According to r²SCAN, Sr2Pd3ZnAl4 [P-4m2] has an absorptive part of the interband relative permittivity at 0.5 eV of 110, an absorptive part of the interband relative permittivity at 0.75 eV of 50, an absorptive part of the interband relative permittivity at 1 eV of 35, an absorptive part of the interband relative permittivity at 1.25 eV of 25, an absorptive part of the interband relative permittivity at 1.5 eV of 18 and an absorptive part of the interband relative permittivity at 2 eV of 12. According to r²SCAN, HfZrP2 [P63mc] has an absorptive part of the interband relative permittivity at 0.5 eV of 47, an absorptive part of the interband relative permittivity at 0.75 eV of 39, an absorptive part of the interband relative permittivity at 1 eV of 33, an absorptive part of the interband relative permittivity at 1.25 eV of 30, an absorptive part of the interband relative permittivity at 1.5 eV of 26 and an absorptive part of the interband relative permittivity at 2 eV of 19. At the r²SCAN level, Y2AlSi2 [P4/mbm] shows an absorptive part of the interband relative permittivity at 3 eV of 22 and an absorptive part of the interband relative permittivity at 5 eV of 8.7. At the r²SCAN level, La2MgPt2Al3 [Cm] shows an absorptive part of the interband relative permittivity at 0.5 eV of 57, an absorptive part of the interband relative permittivity at 0.75 eV of 32, an absorptive part of the interband relative permittivity at 1 eV of 29, an absorptive part of the interband relative permittivity at 1.25 eV of 26, an absorptive part of the interband relative permittivity at 1.5 eV of 24 and an absorptive part of the interband relative permittivity at 2 eV of 20. At the r²SCAN level, Hf3Zr3TiN8 [R-3m] shows an absorptive part of the interband relative permittivity at 0.5 eV of 29, an absorptive part of the interband relative permittivity at 0.75 eV of 12, an absorptive part of the interband relative permittivity at 1 eV of 7.4, an absorptive part of the interband relative permittivity at 1.25 eV of 7.3, an absorptive part of the interband relative permittivity at 1.5 eV of 5.5 and an absorptive part of the interband relative permittivity at 2 eV of 1.4. According to r²SCAN, SrPtAu2In [Imm2] has an absorptive part of the interband relative permittivity at 3 eV of 7.9 and an absorptive part of the interband relative permittivity at 5 eV of 5.0. According to r²SCAN, Y5Ir2Au [I4/mcm] has an absorptive part of the interband relative permittivity at 0.5 eV of 60, an absorptive part of the interband relative permittivity at 0.75 eV of 48, an absorptive part of the interband relative permittivity at 1 eV of 46, an absorptive part of the interband relative permittivity at 1.25 eV of 35, an absorptive part of the interband relative permittivity at 1.5 eV of 27 and an absorptive part of the interband relative permittivity at 2 eV of 18. At the r2SCAN+rVV10 level, chalcopyrite CdSnAs2 shows an absorptive part of the interband relative permittivity at 3 eV of 8.5 and an absorptive part of the interband relative permittivity at 5 eV of 12. At the r²SCAN level, La2AgGa3 [P3m1] shows an absorptive part of the interband relative permittivity at 0.5 eV of 29, an absorptive part of the interband relative permittivity at 0.75 eV of 40, an absorptive part of the interband relative permittivity at 1 eV of 37, an absorptive part of the interband relative permittivity at 1.25 eV of 37, an absorptive part of the interband relative permittivity at 1.5 eV of 28 and an absorptive part of the interband relative permittivity at 2 eV of 24. At the r²SCAN level, Hf3NiAl3Si2 [P-62m] shows an absorptive part of the interband relative permittivity at 0.5 eV of 63, an absorptive part of the interband relative permittivity at 0.75 eV of 36, an absorptive part of the interband relative permittivity at 1 eV of 32, an absorptive part of the interband relative permittivity at 1.25 eV of 30, an absorptive part of the interband relative permittivity at 1.5 eV of 24 and an absorptive part of the interband relative permittivity at 2 eV of 23. According to r²SCAN, Sc2InSn3 [I41/amd] has an absorptive part of the interband relative permittivity at 0.5 eV of 76, an absorptive part of the interband relative permittivity at 0.75 eV of 55, an absorptive part of the interband relative permittivity at 1 eV of 55, an absorptive part of the interband relative permittivity at 1.25 eV of 39, an absorptive part of the interband relative permittivity at 1.5 eV of 28 and an absorptive part of the interband relative permittivity at 2 eV of 22. According to r²SCAN, LaCuAu4Ga2 [R-3m] has an absorptive part of the interband relative permittivity at 3 eV of 9.1 and an absorptive part of the interband relative permittivity at 5 eV of 7.2. At the r2SCAN+rVV10 level, Y4GeAsTe2 [P2/m] shows an absorptive part of the interband relative permittivity at 3 eV of 8.2 and an absorptive part of the interband relative permittivity at 5 eV of 10. At the r²SCAN level, ThMgPd2Ge2 [P-3m1] shows an absorptive part of the interband relative permittivity at 3 eV of 12 and an absorptive part of the interband relative permittivity at 5 eV of 10. According to r²SCAN, HfTi4Cu [P4/mmm] has an absorptive part of the interband relative permittivity at 3 eV of 13 and an absorptive part of the interband relative permittivity at 5 eV of 8.2. At the r²SCAN level, La2RuPdC [P4/mmm] shows an absorptive part of the interband relative permittivity at 3 eV of 8.8 and an absorptive part of the interband relative permittivity at 5 eV of 6.9. According to r²SCAN, ScCu4Zn [F-43m] has an absorptive part of the interband relative permittivity at 3 eV of 11 and an absorptive part of the interband relative permittivity at 5 eV of 6.5. At the r²SCAN level, Hf3PdAu2Al3 [P-62m] shows an absorptive part of the interband relative permittivity at 0.5 eV of 20, an absorptive part of the interband relative permittivity at 0.75 eV of 32, an absorptive part of the interband relative permittivity at 1 eV of 32, an absorptive part of the interband relative permittivity at 1.25 eV of 32, an absorptive part of the interband relative permittivity at 1.5 eV of 32 and an absorptive part of the interband relative permittivity at 2 eV of 21. According to r²SCAN, Y2Pt3Ge [R-3m] has an absorptive part of the interband relative permittivity at 3 eV of 9.9 and an absorptive part of the interband relative permittivity at 5 eV of 9.9. At the r²SCAN level, Y3InN [Pm-3m] shows an absorptive part of the interband relative permittivity at 3 eV of 9.8 and an absorptive part of the interband relative permittivity at 5 eV of 6.2. At the r²SCAN level, HfNbC [Pmn21] shows an absorptive part of the interband relative permittivity at 3 eV of 13 and an absorptive part of the interband relative permittivity at 5 eV of 10. According to r2SCAN+rVV10, CaPtBi2 [P4/nmm] has an absorptive part of the interband relative permittivity at 3 eV of 7.8 and an absorptive part of the interband relative permittivity at 5 eV of 6.3. According to r²SCAN, ZrRhAu [P63/mmc] has an absorptive part of the interband relative permittivity at 0.5 eV of 111, an absorptive part of the interband relative permittivity at 0.75 eV of 40, an absorptive part of the interband relative permittivity at 1 eV of 20, an absorptive part of the interband relative permittivity at 1.25 eV of 15, an absorptive part of the interband relative permittivity at 1.5 eV of 15 and an absorptive part of the interband relative permittivity at 2 eV of 22. According to r²SCAN, Sr2Zn3Sn [Fmmm] has an absorptive part of the interband relative permittivity at 3 eV of 8.1 and an absorptive part of the interband relative permittivity at 5 eV of 4.2. At the r2SCAN+rVV10 level, Sr2Sn2N [P21/m] shows an absorptive part of the interband relative permittivity at 0.5 eV of 1.1, an absorptive part of the interband relative permittivity at 0.75 eV of 3.6, an absorptive part of the interband relative permittivity at 1 eV of 6.7, an absorptive part of the interband relative permittivity at 1.25 eV of 6.7, an absorptive part of the interband relative permittivity at 1.5 eV of 6.7 and an absorptive part of the interband relative permittivity at 2 eV of 10. At the r²SCAN level, LaIr2Ge [I41/amd] shows an absorptive part of the interband relative permittivity at 0.5 eV of 24, an absorptive part of the interband relative permittivity at 0.75 eV of 29, an absorptive part of the interband relative permittivity at 1 eV of 34, an absorptive part of the interband relative permittivity at 1.25 eV of 31, an absorptive part of the interband relative permittivity at 1.5 eV of 25 and an absorptive part of the interband relative permittivity at 2 eV of 22. According to r²SCAN, Sr2NiSi3 [Fmmm] has an absorptive part of the interband relative permittivity at 3 eV of 12 and an absorptive part of the interband relative permittivity at 5 eV of 7.9. At the r²SCAN level, MoFe2Ni9 [P4/mmm] shows an absorptive part of the interband relative permittivity at 3 eV of 20 and an absorptive part of the interband relative permittivity at 5 eV of 5.9. According to r²SCAN, Sc2SiP [Cmcm] has an absorptive part of the interband relative permittivity at 0.5 eV of 18, an absorptive part of the interband relative permittivity at 0.75 eV of 15, an absorptive part of the interband relative permittivity at 1 eV of 14, an absorptive part of the interband relative permittivity at 1.25 eV of 15, an absorptive part of the interband relative permittivity at 1.5 eV of 15 and an absorptive part of the interband relative permittivity at 2 eV of 13. At the r²SCAN level, Y3Mg9Rh2 [Immm] shows an absorptive part of the interband relative permittivity at 0.5 eV of 97, an absorptive part of the interband relative permittivity at 0.75 eV of 56, an absorptive part of the interband relative permittivity at 1 eV of 38, an absorptive part of the interband relative permittivity at 1.25 eV of 27, an absorptive part of the interband relative permittivity at 1.5 eV of 18 and an absorptive part of the interband relative permittivity at 2 eV of 13. According to r²SCAN, TiRu3Be8 [P3m1] has an absorptive part of the interband relative permittivity at 0.5 eV of 85, an absorptive part of the interband relative permittivity at 0.75 eV of 39, an absorptive part of the interband relative permittivity at 1 eV of 40, an absorptive part of the interband relative permittivity at 1.25 eV of 27, an absorptive part of the interband relative permittivity at 1.5 eV of 27 and an absorptive part of the interband relative permittivity at 2 eV of 32. At the r²SCAN level, Ag2Au9In [P4/mmm] shows an absorptive part of the interband relative permittivity at 0.5 eV of 81, an absorptive part of the interband relative permittivity at 0.75 eV of 29, an absorptive part of the interband relative permittivity at 1 eV of 14, an absorptive part of the interband relative permittivity at 1.25 eV of 6.9, an absorptive part of the interband relative permittivity at 1.5 eV of 4.4 and an absorptive part of the interband relative permittivity at 2 eV of 2.7.